- α-cristobalite SiO2(101) slab with 4.9 single Si–OH groups per square nanometer of surface, reaction O-InMe2* + H → O-InMe(CH2)* + H2 (hydrogen abstraction by a radical; following O-H* + InMe3 → O-InMe2* + CH4; the grafted In is bonded to one O and one OH of the surface), simulation cell of area 1.63 nm²: transition-state theory on HSE06-D3(BJ)//r2SCAN+rVV10 (remark: not checked against measurements) log10 of the number of barrier crossings per second per free site from the gas at 1 Torr and 100 °C 1.7, log10 of the number of barrier crossings per second per free site from the gas at 1 Torr and 200 °C 2.5, log10 of the number of barrier crossings per second per free site from the gas at 1 Torr and 300 °C 3.1, log10 of the number of barrier crossings per second per free site from the gas at 1 Torr and 400 °C 3.6
- H-terminated Si(001)-(2×1) under −1.5% in-plane strain, reaction Si3H8(g) + H* → SiH3* + Si2H6(g) (exchange with a surface group; the molecule's Si atom gives one of its own H atoms to the leaving group, and takes the surface's) at a surface Si atom, surface supercell of 2.29 nm²: transition-state theory on HSE06-D3(BJ)//r2SCAN+rVV10 (remark: not checked against measurements; a higher saddle may lie on the way) log10 of the number of barrier crossings per second per free site from the gas at 1 Torr, 400 °C -9.1, log10 of the number of barrier crossings per second per free site from the gas at 1 Torr, 600 °C -6.6, log10 of the number of barrier crossings per second per free site from the gas at 1 Torr, 800 °C -5.0, log10 of the number of barrier crossings per second per free site from the gas at 1 Torr, 1000 °C -3.9, log10 of the rate constant in s⁻¹ from the adsorbed state at 400 °C -1.6, log10 of the rate constant in s⁻¹ from the adsorbed state at 600 °C 1.7
- F-covered bixbyite In2O3(111) with 3.4 F atoms per nm², ligand transfer F* + SiCl2(CH3)2 → Cl* + SiFCl(CH3)2, which hands Cl to a top In atom (originally bonded to 3 O and 3 F), cell area 1.78 nm²: transition-state theory on rev-vdW-DF2//r2SCAN+rVV10 (remark: r2SCAN+rVV10 missed its lab check on barriers) common logarithm of the reaction frequency per free site in s⁻¹ at 150 °C, gas supplied at 1 Torr -6.6, common logarithm of the reaction frequency per free site in s⁻¹ at 250 °C, gas supplied at 1 Torr -5.4, common logarithm of the reaction frequency per free site in s⁻¹ at 350 °C, gas supplied at 1 Torr -4.5, log10 of the rate constant (s⁻¹) from the adsorbed state at 150 °C 1.3, log10 of the rate constant (s⁻¹) from the adsorbed state at 250 °C 3.2, log10 of the rate constant (s⁻¹) from the adsorbed state at 350 °C 4.5
- fivefold-coordinated site on the α-AlF3 (01-12) surface, ligand transfer F* + GeCl4 → Cl* + GeFCl3, which hands Cl to a top Al atom (originally bonded to 5 F), cell area 1.92 nm²: transition-state theory on RPBE//r2SCAN+rVV10 (remark: r2SCAN+rVV10 missed its lab check on barriers; a lower path may exist; the products lie above the transition state) common logarithm of the reaction frequency per free site in s⁻¹ at 150 °C, gas supplied at 1 Torr -11.6, common logarithm of the reaction frequency per free site in s⁻¹ at 250 °C, gas supplied at 1 Torr -9.3, common logarithm of the reaction frequency per free site in s⁻¹ at 350 °C, gas supplied at 1 Torr -7.8
- clean a-HfO2, etch step CH2F2(g) → CH2F (on 1 Hf and 1 O) + F (on 1 Hf) (CH2F2 breaking its C-F bond), cell area 1.19 nm²: transition-state theory on HSE06-D3(BJ)//r2SCAN+rVV10 (remark: not checked against measurements; one patch of a glass that a learned potential made) common logarithm of the reaction frequency per free site in s⁻¹ at 250 °C, gas supplied at 1 Torr 1.1, common logarithm of the reaction frequency per free site in s⁻¹ at 600 °C, gas supplied at 1 Torr 1.4, log10 of the rate constant (s⁻¹) from the adsorbed state at 25 °C -1.4, log10 of the rate constant (s⁻¹) from the adsorbed state at 250 °C 4.5, log10 of the rate constant (s⁻¹) from the adsorbed state at 600 °C 7.6
- H-covered Ge(001)-2×1, reaction Ge2H6(g) + H* → GeH3* + GeH4(g) (exchange with a surface group; the molecule's Ge atom gives one of its own H atoms to the leaving group, and takes the surface's) at a surface Ge atom, surface supercell of 2.56 nm²: transition-state theory on r2SCAN+rVV10 (remark: not checked against measurements) log10 of the number of barrier crossings per second per free site from the gas at 1 Torr, 300 °C -8.1, log10 of the number of barrier crossings per second per free site from the gas at 1 Torr, 400 °C -6.4, log10 of the number of barrier crossings per second per free site from the gas at 1 Torr, 500 °C -5.1, log10 of the rate constant in s⁻¹ from the adsorbed state at 300 °C 0.0, log10 of the rate constant in s⁻¹ from the adsorbed state at 400 °C 2.0, log10 of the rate constant in s⁻¹ from the adsorbed state at 500 °C 3.6
- bare TiO2-terminated tetragonal SrTiO3(001), etch step CH3Cl(g) → CH3 (on 1 O) + Cl (on 1 Ti) (CH3Cl breaking its C-Cl bond), cell area 1.21 nm²: transition-state theory on HSE06-D3(BJ)//r2SCAN+rVV10 (remark: not checked against measurements) common logarithm of the reaction frequency per free site in s⁻¹ at 250 °C, gas supplied at 1 Torr -6.9, common logarithm of the reaction frequency per free site in s⁻¹ at 600 °C, gas supplied at 1 Torr -3.5, log10 of the rate constant (s⁻¹) from the adsorbed state at 25 °C -13.5, log10 of the rate constant (s⁻¹) from the adsorbed state at 250 °C -2.7, log10 of the rate constant (s⁻¹) from the adsorbed state at 600 °C 3.1
- β-Si3N4(0001) slab capped with 6.0 NH2/nm² and 6.0 NH/nm², etch step (*N)2(*NH)GeF + HCl(g) → (*N)2GeClF···*NH2 (HCl adding across the Ge-N back bond (to *NH); Ge in place of the reacting Si atom), in-plane cell area of 1.50 nm²: transition-state theory on rev-vdW-DF2//r2SCAN+rVV10 (remark: r2SCAN+rVV10 missed its lab check on barriers; a higher saddle may lie on the way) decadic logarithm of the barrier-crossing frequency per vacant site in s⁻¹ from the gas at 1 Torr and 250 °C 0.0, decadic logarithm of the barrier-crossing frequency per vacant site in s⁻¹ from the gas at 1 Torr and 600 °C 1.1